DFT results

Task: estimate the r2SCAN result for vacancy-assisted Pd migration in RuSi (ruthenium monosilicide) [Pm-3m] (Si-site species + V_Si pair, chemical-potential range cut off by elemental precipitation or spontaneous vacancies, stability against other compounds not imposed) (remark: this method missed its lab check; may not be converged with the cell's size; diffusion in real samples may be far faster).
Answer: Ea for diffusion, equilibrium cv, Ru-rich 3.34 eV and Ea for diffusion, equilibrium cv, Si-rich 3.61 eV

Q: What does PBEsol on r²SCAN geometries give for vacancy-assisted Re migration in NbN (niobium nitride) [P-6m2] (Nb-site species + V_Nb pair, chemical-potential range cut off by elemental precipitation or spontaneous vacancies, stability against other compounds not imposed) (remark: the same calculation in r2SCAN missed its lab check; diffusion in real samples may be far faster)?
A: The Ea for diffusion, equilibrium cv, Nb-rich is 6.73 eV and the Ea for diffusion, equilibrium cv, N-rich is 4.07 eV.

Task: estimate the RPBE on r²SCAN geometries result for vacancy-assisted Bi migration in ZrN (zirconium nitride) [Fm-3m] (N-site species + V_N pair, chemical-potential range cut off by elemental precipitation or spontaneous vacancies, stability against other compounds not imposed) (remark: the same calculation in r2SCAN missed its lab check; diffusion in real samples may be far faster).
Answer: Ea for diffusion, equilibrium cv, Zr-rich 2.55 eV and Ea for diffusion, equilibrium cv, N-rich 4.52 eV

Task: estimate the optB86b-vdW on r²SCAN geometries result for vacancy-assisted Pd migration in RhAl (rhodium aluminide) [Pm-3m] (Al-site species + V_Al pair, chemical-potential range cut off by elemental precipitation or spontaneous vacancies, stability against other compounds not imposed) (remark: the same calculation in r2SCAN missed its lab check; may not be converged with the cell's size; an upper bound; diffusion in real samples may be far faster).
Answer: Ea for diffusion, equilibrium cv, Rh-rich 3.04 eV and Ea for diffusion, equilibrium cv, Al-rich 4.77 eV

Q: What does r2SCAN give for vacancy-assisted Sn migration in Ru1 Ti1 [Pm-3m] (Ti-site species + V_Ti pair, chemical-potential range cut off by elemental precipitation or spontaneous vacancies, stability against other compounds not imposed) (remark: this method missed its lab check; an upper bound; diffusion in real samples may be far faster)?
A: The Ea for diffusion, equilibrium cv, Ru-rich is 4.73 eV and the Ea for diffusion, equilibrium cv, Ti-rich is 6.43 eV.

Task: estimate the PBEsol on r²SCAN geometries result for vacancy-assisted Na migration in HfB2 (hafnium diboride) [P6/mmm] (Hf-site species + V_Hf pair, chemical-potential range cut off by elemental precipitation or spontaneous vacancies, stability against other compounds not imposed) (remark: the same calculation in r2SCAN missed its lab check; may not be converged with the cell's size; diffusion in real samples may be far faster).
Answer: Ea for diffusion, equilibrium cv, Hf-rich 11.21 eV and Ea for diffusion, equilibrium cv, B-rich 7.97 eV